Within HSE06 on r2SCAN geometries, an O atom (bonded to 4 In; 3.19 Å from the defect) at interstitial H (charge +1; as a hydroxyl; nearest metals In at 2.7 Å, Zn at 2.7 Å, In at 2.8 Å, In at 2.9 Å and In at 3.2 Å) in amorphous In-Zn oxide (In:Zn = 5:1) (remark: such values missed their lab check; a learned potential made the glass; includes a lasting rearrangement of the glass) is found to have a quadrupole coupling C_Q of ¹⁷O of -1.57 MHz. The etch step (*Ge)GeF3 → *GeF + GeF2(g) (GeF2 leaving; once the site has reacted with 2 HF) on H-terminated Ge(100)-(2×1) (one H per dimer atom) (A_cell = 1.28 nm²) was studied in r2SCAN+rVV10, where its change in the cell's outward dipole (at the transition state, from the surface before the step) equals -0.18 e Å and its Hirshfeld charge of the reacting F atom (at the transition state) equals -0.21 e. An O atom (bonded to 3 Ga at 1.84 to 1.90 Å) in a-Ga-Zn-O (cation ratio Ga:Zn = 5:1) (defect-free, melt-quenched sample 3) was studied in HSE06 on r2SCAN geometries (remark: such values missed their lab check; a learned potential made the glass), where its quadrupole coupling C_Q of ¹⁷O equals 5.82 MHz. Within r2SCAN+rVV10, the 7-cation-layer free-standing (0001) slab of hexagonal wurtzite ZnO (P63mc) (2×2 cell, 2 pairs of OH⁻ (+ face) and H⁺ (− face), 1 Zn → Be per 36 Å² cell, dopants mid-film in the middle layers) (remark: not checked against measurements; sensitive to the arrangement of H; its sign can depend on which middle layer the dopants took) is found to have a change on doping in the vacuum-level step (polarization's positive face minus polarization's negative face) of 0.20 eV. a bilayer of GaSe-type GaInS2 (S-In-Ga-S from the bottom) on SnSe2 midway between AbC AccA and AbC BaaB stacking (sites lettered from the bottom, anions in capitals, strained to a common lattice) was studied in HSE06-D3(BJ) on r2SCAN+rVV10 geometries (remark: not checked against measurements), where its electrostatic potential step (vacuum above minus below) equals 348.4 mV. An O atom (of a hydroxyl; neighbours Ga at 1.88 Å (which has 5 O), In at 2.59 Å (6 O); H at 0.968 Å; 0.97 Å from the defect) at interstitial H (charge +1; as a hydroxyl; nearest metals Ga at 2.4 Å, Zn at 2.6 Å, In at 3.0 Å, Ga at 3.1 Å and Zn at 3.3 Å) in amorphous In-Ga-Zn-O (In:Ga:Zn = 1:3:2) was studied in LAK with a full core hole on r2SCAN geometries (remark: such values missed their lab check; a learned potential made the glass), where its shift of the onset of the O K-edge absorption (relative to the same atom without the defect) equals 1.25 eV and its shift of the centroid of the O K-edge absorption (relative to the same atom without the defect) equals 0.66 eV. The Cr_Sn defect in tetragonal rutile tin(IV) oxide (charge +1, spin 1/2, about D2h symmetry, nucleus: Cr with 6 O at 1.89 to 1.90 Å, part of the defect and with the most spin) was studied in HSE06 hybrid DFT (remark: transition-metal guests' couplings missed their lab check; the ground state is unsure; the orbital term is left out, and may be large), where its principal ⁵³Cr hyperfine value (smallest in size) equals 0.34 MHz, its principal ⁵³Cr hyperfine value (middle in size) equals 11.1 MHz, its principal ⁵³Cr hyperfine value (largest in size) equals 80.6 MHz and its core-polarization part of the isotropic ⁵³Cr hyperfine coupling equals 76.9 MHz. a single Al adatom at an Cu-substituted B-type step of Al(111), with every second edge atom replaced by Cu was studied in r2SCAN+rVV10 (remark: the added element's arrangement is assumed), where its energy at the step's foot relative to the terrace equals -0.736 eV. the O-transfer step from adsorbed OC(O)CHC(O)O to the Pt(111) surface, OC(O)CHC(O)O* → OC(O)CHCO* + O* was studied in optB88-vdW//rev-vdW-DF2 (remark: the same calculation in rev-vdW-DF2 missed its lab check), where its activation barrier from the adsorbed reactant equals 0.98 eV. Within HSE06 band edges on the r2SCAN+rVV10 line-up, a wurtzite Ga0.67Sc0.33N(0001) capacitor with Ti-terminated TiB2(0001) electrodes under short-circuit boundary conditions (8 cation monolayers, ordered supercell with zigzag chains of the less abundant cation, AlB2-type TiB2 strained to match the film in-plane, single-domain) (remark: this method missed its lab check; the electrode is strained by up to 5.3%; an interface reacted; rough, as the potential in the film isn't linear) is found to have an electron barrier (interface that the polarization points away from) of 1.21 eV, an electron barrier (interface that the polarization points toward) of 1.56 eV, a hole barrier (interface that the polarization points away from) of 3.06 eV and a hole barrier (interface that the polarization points toward) of 2.70 eV. One impact of a neutral 50 eV Ar atom on β-Si3N4(0001) with 6.0 NH2 and 6.0 NH per nm² after 4.0 NH2 per nm² were exchanged for F (incident along the normal, aimed at a point 0.1 Å from the highest Si atom, on a line that passes 0.54 Å from H 0.8 Å above the top and 0.95 Å from N at the top, slab at 0 K) was studied in r2SCAN meta-GGA (remark: not checked against measurements; a longer run might end differently; one trajectory, not a mean), where its lasting energy change (of the relaxed slab and whatever left it, at rest, over the untouched slab and the free projectile) equals 6.24 eV. gaseous Hf(OH) (name: hydroxohafnium) was studied in binary-encounter-Bethe (BEB) theory on G0W0 levels//ωB97X-D3(BJ) (remark: not checked against measurements), where its total electron-impact ionization cross section at 50 eV equals 8.98 Å², its total electron-impact ionization cross section at 70 eV equals 8.82 Å², its total electron-impact ionization cross section at 100 eV equals 8.18 Å², its total electron-impact ionization cross section at 200 eV equals 6.21 Å², its total electron-impact ionization cross section at 500 eV equals 3.58 Å² and its total electron-impact ionization cross section at 1000 eV equals 2.16 Å². Within HSE06-D3(BJ)//r2SCAN+rVV10, the etch step *InCl + Cl2(g) → *InCl-Cl + Cl (on 1 As), where Cl is shared with In (Cl2 splitting its Cl-Cl bond; once the site has reacted with 1 Cl2) on unpassivated InAs(110) surface (1.57 nm² slab cell) (remark: not checked against measurements; other bonds change too) is found to have an energy of the same dissociation (from the separated reactants to its lowest product found, which may be bonded otherwise than in the equation) of -2.62 eV. Within transition-state theory on r2SCAN+rVV10, the ligand transfer F* + Zn(CH3)2 → CH3* + ZnF(CH3), which hands CH3 to a top In atom (originally bonded to 3 O and 3 F) on fluorinated bixbyite In2O3(111), with 3.4 F per nm² (1.78 nm² cell) (remark: this method missed its lab check on barriers; a higher saddle may lie on the way; the barrier may be largely the molecule's release from another site; the products lie above the transition state) is found to have a log10 of the rate of crossing the barrier in s⁻¹ (from the gas at 1 Torr, per free site, 150 °C) of -2.0, a log10 of the rate of crossing the barrier in s⁻¹ (from the gas at 1 Torr, per free site, 250 °C) of -1.4 and a log10 of the rate of crossing the barrier in s⁻¹ (from the gas at 1 Torr, per free site, 350 °C) of -1.0. A random distribution of In on the Rh sublattice of metallic rhodium [Fm-3m] (concentration of 12.0 per 100 host sites) was studied in DFT (PBEsol), where its shortest distance from In to the nearest In equals 2.77 Å, its shortest distance from In to the nearest Rh equals 2.64 Å and its shortest distance from Rh to the nearest Rh equals 2.58 Å. Within r2SCAN+rVV10 on r2SCAN geometries, the recoil ejection of Zr from the surface of (001)-oriented fluorinated monoclinic ZrO2 with 7.5 bridging F per nm² (outward normal kick, Zr site with 4 Zr-O and 2 Zr-F bonds to the surface, 1.14 Å down from the uppermost atom, 1.07 nm² surface cell at 0 K) (remark: not checked against measurements; the free atom's calculated spin isn't the real one's) is found to have a frozen-atom removal energy (to take neutral Zr far away with every atom frozen) of 24.74 eV.